Relaxed structures from a DFT study of these cases:
- Zr in place of one Cu atom in the top plane of the Cu(100) surface
- Zr in place of one Cu atom 1.8 Å below the Cu(100) surface
- Zr in place of one Cu atom 3.6 Å below the Cu(100) surface
- Zr in place of one Cu atom 5.4 Å below the Cu(100) surface

They can include metastable forms, forms that only their symmetry keeps from distorting, and reference structures, such as a clean host or a free molecule. Many lattices were held, and may come from another functional. Learned potentials proposed many of the starting structures, and made any amorphous part.

A slab (62 Cu and 1 Zr atoms), relaxed in rev-vdW-DF2 with the first 18 atoms held:
63
Lattice="7.6515 0 0 0 7.6515 0 0 0 24.3" pbc="T T F"
Cu 1.275 1.275 5.5
Cu 3.826 1.275 5.5
Cu 6.376 1.275 5.5
Cu 1.275 3.826 5.5
Cu 3.826 3.826 5.5
Cu 6.376 3.826 5.5
Cu 1.275 6.376 5.5
Cu 3.826 6.376 5.5
Cu 6.376 6.376 5.5
Cu 0 0 7.303
Cu 2.55 0 7.303
Cu 5.101 0 7.303
Cu 0 2.55 7.303
Cu 2.55 2.55 7.303
Cu 5.101 2.55 7.303
Cu 0 5.101 7.303
Cu 2.55 5.101 7.303
Cu 5.101 5.101 7.303
Cu 1.273 1.273 9.114
Cu 3.828 1.274 9.114
Cu 6.375 1.274 9.117
Cu 1.273 3.828 9.114
Cu 3.828 3.828 9.115
Cu 6.375 3.828 9.118
Cu 1.274 6.375 9.117
Cu 3.827 6.375 9.118
Cu 6.375 6.376 9.112
Cu 5.1 -0.001 10.933
Cu 2.549 2.549 10.906
Cu 5.102 2.55 10.924
Cu 7.647 2.549 10.924
Cu 2.549 5.103 10.925
Cu 5.1 5.101 10.933
Cu 7.65 5.101 10.933
Cu 2.548 7.648 10.924
Cu 7.65 7.651 10.932
Cu 1.28 1.281 12.723
Cu 3.817 1.281 12.722
Cu 6.374 1.274 12.745
Cu 1.28 3.818 12.722
Cu 3.817 3.818 12.722
Cu 6.374 3.825 12.744
Cu 1.272 6.375 12.745
Cu 3.824 6.375 12.744
Cu 6.374 6.375 12.743
Cu 2.547 0.028 14.527
Cu 0.027 2.549 14.526
Cu 5.073 2.549 14.525
Cu 2.547 5.074 14.525
Cu 2.55 2.551 14.58
Cu 5.102 5.104 14.552
Cu 7.644 5.104 14.552
Cu 5.102 7.646 14.552
Cu 7.644 7.646 14.554
Cu 1.251 1.254 16.343
Cu 3.85 1.253 16.343
Cu 6.374 1.341 16.299
Cu 6.375 3.759 16.3
Cu 1.252 3.852 16.343
Cu 3.85 3.852 16.342
Cu 1.338 6.376 16.299
Cu 3.756 6.376 16.3
Zr 6.371 6.375 16.667

A slab (62 Cu and 1 Zr atoms), relaxed in rev-vdW-DF2 with the first 18 atoms held:
63
Lattice="7.6515 0 0 0 7.6515 0 0 0 24.3" pbc="T T F"
Cu 1.275 1.275 5.5
Cu 3.826 1.275 5.5
Cu 6.376 1.275 5.5
Cu 1.275 3.826 5.5
Cu 3.826 3.826 5.5
Cu 6.376 3.826 5.5
Cu 1.275 6.376 5.5
Cu 3.826 6.376 5.5
Cu 6.376 6.376 5.5
Cu 0 0 7.303
Cu 2.55 0 7.303
Cu 5.101 0 7.303
Cu 0 2.55 7.303
Cu 2.55 2.55 7.303
Cu 5.101 2.55 7.303
Cu 0 5.101 7.303
Cu 2.55 5.101 7.303
Cu 5.101 5.101 7.303
Cu 1.273 1.273 9.118
Cu 3.826 1.277 9.113
Cu 6.378 1.273 9.118
Cu 1.277 3.826 9.113
Cu 3.826 3.826 9.09
Cu 6.375 3.826 9.113
Cu 1.273 6.378 9.118
Cu 3.826 6.375 9.113
Cu 6.378 6.378 9.118
Cu 0 0 10.939
Cu 2.557 0 10.926
Cu 5.094 0 10.926
Cu 0 2.558 10.926
Cu 2.561 2.561 10.907
Cu 5.09 2.561 10.907
Cu 0 5.094 10.927
Cu 2.561 5.091 10.908
Cu 5.09 5.091 10.908
Cu 1.311 1.312 12.711
Cu 3.825 1.287 12.75
Cu 6.34 1.312 12.711
Cu 1.286 3.826 12.75
Cu 6.365 3.826 12.75
Cu 1.311 6.341 12.711
Cu 6.34 6.34 12.711
Cu 3.825 6.366 12.75
Cu 3.825 3.826 12.759
Cu 2.602 0.001 14.596
Cu 5.048 0 14.596
Cu 2.54 2.541 14.593
Cu 5.111 2.541 14.593
Cu 0 2.603 14.596
Cu 0 5.05 14.596
Cu 2.54 5.112 14.593
Cu 5.111 5.112 14.593
Zr 7.651 0.001 14.665
Cu 3.825 3.826 16.346
Cu 3.825 1.285 16.369
Cu 1.284 3.827 16.369
Cu 6.367 3.826 16.369
Cu 3.826 6.368 16.369
Cu 1.318 1.319 16.514
Cu 6.333 1.318 16.515
Cu 1.318 6.334 16.514
Cu 6.333 6.334 16.514

A slab (62 Cu and 1 Zr atoms), relaxed in rev-vdW-DF2 with the first 18 atoms held:
63
Lattice="7.6515 0 0 0 7.6515 0 0 0 24.3" pbc="T T F"
Cu 1.275 1.275 5.5
Cu 3.826 1.275 5.5
Cu 6.376 1.275 5.5
Cu 1.275 3.826 5.5
Cu 3.826 3.826 5.5
Cu 6.376 3.826 5.5
Cu 1.275 6.376 5.5
Cu 3.826 6.376 5.5
Cu 6.376 6.376 5.5
Cu 0 0 7.303
Cu 2.55 0 7.303
Cu 5.101 0 7.303
Cu 0 2.55 7.303
Cu 2.55 2.55 7.303
Cu 5.101 2.55 7.303
Cu 0 5.101 7.303
Cu 2.55 5.101 7.303
Cu 5.101 5.101 7.303
Cu 1.272 1.272 9.108
Cu 3.828 1.274 9.111
Cu 6.377 1.274 9.117
Cu 1.28 3.825 9.108
Cu 3.83 3.825 9.098
Cu 6.383 3.825 9.118
Cu 1.272 6.377 9.108
Cu 3.827 6.377 9.111
Cu 6.376 6.376 9.117
Cu 0.025 2.543 10.927
Cu 2.556 2.547 10.896
Cu 5.102 2.553 10.907
Cu 0.025 5.104 10.927
Cu 2.555 5.1 10.897
Cu 5.102 5.095 10.908
Cu 0.003 7.649 10.924
Cu 2.533 7.65 10.922
Cu 5.086 7.65 10.931
Cu 3.769 1.302 12.707
Cu 6.373 1.274 12.711
Cu 1.364 3.82 12.716
Cu 3.854 3.822 12.74
Cu 6.415 3.822 12.695
Cu 3.768 6.345 12.708
Cu 6.373 6.371 12.71
Cu 1.282 1.251 12.781
Cu 1.281 6.391 12.781
Cu 4.907 7.649 14.393
Cu 5.186 2.531 14.494
Cu 0.084 2.591 14.474
Cu 0.085 5.047 14.473
Cu 5.185 5.115 14.492
Cu 2.62 2.553 14.652
Cu 2.619 5.086 14.65
Cu 2.488 7.644 14.702
Zr 7.397 7.643 14.993
Cu 4.064 1.28 16.345
Cu 1.121 3.816 16.349
Cu 4.105 3.82 16.314
Cu 4.06 6.36 16.342
Cu 1.402 1.352 16.537
Cu 1.4 6.28 16.537
Cu 6.532 2.356 16.586
Cu 6.528 5.262 16.583
Cu 6.056 7.635 17.214

A slab (62 Cu and 1 Zr atoms), relaxed in rev-vdW-DF2 with the first 18 atoms held:
63
Lattice="7.6515 0 0 0 7.6515 0 0 0 24.3" pbc="T T F"
Cu 1.275 1.275 5.5
Cu 3.826 1.275 5.5
Cu 6.376 1.275 5.5
Cu 1.275 3.826 5.5
Cu 3.826 3.826 5.5
Cu 6.376 3.826 5.5
Cu 1.275 6.376 5.5
Cu 3.826 6.376 5.5
Cu 6.376 6.376 5.5
Cu 0 0 7.303
Cu 2.55 0 7.303
Cu 5.101 0 7.303
Cu 0 2.55 7.303
Cu 2.55 2.55 7.303
Cu 5.101 2.55 7.303
Cu 0 5.101 7.303
Cu 2.55 5.101 7.303
Cu 5.101 5.101 7.303
Cu 1.277 1.277 9.141
Cu 3.832 1.277 9.112
Cu 6.373 1.276 9.112
Cu 1.277 3.832 9.112
Cu 3.846 3.846 9.104
Cu 6.359 3.845 9.104
Cu 1.276 6.372 9.112
Cu 3.845 6.359 9.104
Cu 6.359 6.359 9.104
Cu 2.602 2.602 10.893
Cu 5.104 2.556 10.949
Cu 7.606 2.601 10.894
Cu 2.556 5.104 10.949
Cu 7.646 5.104 10.949
Cu 2.601 7.606 10.894
Cu 5.104 7.647 10.949
Cu 7.607 7.606 10.894
Cu 5.102 5.102 10.981
Zr 1.28 1.28 12.774
Cu 3.889 1.276 12.812
Cu 6.321 1.277 12.812
Cu 3.817 3.817 12.81
Cu 6.385 3.817 12.81
Cu 1.276 3.889 12.812
Cu 1.277 6.321 12.812
Cu 3.817 6.386 12.81
Cu 6.386 6.386 12.81
Cu 5.103 5.103 14.644
Cu 2.598 2.598 14.71
Cu 5.105 2.558 14.671
Cu 7.611 2.598 14.71
Cu 2.558 5.105 14.671
Cu 7.647 5.105 14.671
Cu 2.598 7.611 14.71
Cu 5.105 7.647 14.671
Cu 7.611 7.611 14.709
Cu 1.279 1.279 16.394
Cu 3.835 1.279 16.451
Cu 6.375 1.278 16.452
Cu 1.279 3.834 16.451
Cu 3.845 3.846 16.462
Cu 6.364 3.845 16.462
Cu 1.278 6.375 16.452
Cu 3.845 6.364 16.462
Cu 6.364 6.364 16.463

A slab (62 Cu and 1 Zr atoms), relaxed in rev-vdW-DF2 with the first 18 atoms held:
63
Lattice="7.6515 0 0 0 7.6515 0 0 0 24.3" pbc="T T F"
Cu 1.275 1.275 5.5
Cu 3.826 1.275 5.5
Cu 6.376 1.275 5.5
Cu 1.275 3.826 5.5
Cu 3.826 3.826 5.5
Cu 6.376 3.826 5.5
Cu 1.275 6.376 5.5
Cu 3.826 6.376 5.5
Cu 6.376 6.376 5.5
Cu 0 0 7.303
Cu 2.55 0 7.303
Cu 5.101 0 7.303
Cu 0 2.55 7.303
Cu 2.55 2.55 7.303
Cu 5.101 2.55 7.303
Cu 0 5.101 7.303
Cu 2.55 5.101 7.303
Cu 5.101 5.101 7.303
Cu 1.311 1.311 9.093
Cu 3.826 1.282 9.137
Cu 6.34 1.311 9.093
Cu 1.282 3.826 9.137
Cu 3.826 3.826 9.145
Cu 6.369 3.826 9.137
Cu 1.311 6.34 9.093
Cu 6.34 6.34 9.093
Cu 3.826 6.369 9.137
Zr 0 0 11.009
Cu 2.609 0.001 10.993
Cu 5.042 0 10.994
Cu 2.546 2.546 10.987
Cu 5.105 2.546 10.987
Cu 0 2.609 10.994
Cu -0.001 5.042 10.993
Cu 2.546 5.106 10.987
Cu 5.105 5.106 10.987
Cu 3.825 1.288 12.844
Cu 1.287 3.827 12.844
Cu 3.825 3.826 12.828
Cu 6.364 3.826 12.844
Cu 3.825 6.365 12.844
Cu 1.323 1.325 12.897
Cu 6.327 1.324 12.896
Cu 1.323 6.328 12.897
Cu 6.327 6.328 12.897
Cu 7.651 0.001 14.631
Cu 2.563 0.001 14.679
Cu 5.087 0.001 14.679
Cu 2.568 2.569 14.697
Cu 5.082 2.569 14.697
Cu 7.651 2.565 14.679
Cu 2.568 5.084 14.697
Cu 5.082 5.084 14.697
Cu 7.651 5.089 14.679
Cu 1.27 1.272 16.42
Cu 3.825 1.279 16.441
Cu 6.38 1.272 16.42
Cu 1.278 3.827 16.441
Cu 6.372 3.827 16.441
Cu 1.27 6.381 16.42
Cu 3.825 6.374 16.441
Cu 6.38 6.381 16.42
Cu 3.825 3.827 16.495
